HSE run on 3C-CSi, missing silicon atom, 3C polytype, charge +1, spin 1/2, about C2v symmetry, nucleus: C with 4 Si at 1.89 to 1.90 Å, 2.94 Å from the atom with the most spin, mean of 4 alike (remark: a lower, rearranged state exists; the state is in doubt; may be spin-contaminated) finished: isotropic ¹³C hyperfine coupling a = 15.3 MHz, axial ¹³C hyperfine coupling b (A∥ = a + 2b) = 3.89 MHz, net spin on the atom (in its Voronoi cell) = 0.036 electrons, net s spin on the atom (in its PAW sphere) = 0.003 electrons, net p spin on the atom (in its PAW sphere) = 0.020 electrons